DFT-PBE gives Al2 Ga1 In1 N4 in P3m1 a cell length a of 3.251 Å, a c-axis length of 10.66 Å, a volumetric mass density of 5.010 g/cm^3 and a mean nearest-neighbor separation of 1.942 Å.